Simulation summary

Calculations on La2PdAgGe2 in P-6m2 with rMS-RPBEl (remark: doubtful: it includes the strain energy of another functional's geometry) yield a formation energy of -0.8 eV per atom. With PBEsol+D3(BJ), we obtain for Ca4PbGeO8 in Cmmm (remark: doubtful: it includes the strain energy of another functional's geometry) a formation energy of -2.4 eV per atom. With rVV10, we obtain for NbHfSeSTe2 in #1 a formation energy of -0.9 eV per atom. Calculations on AgPbI3 in Cmc21 with r2SCAN+D3(BJ) yield a formation energy of -0.8 eV per atom.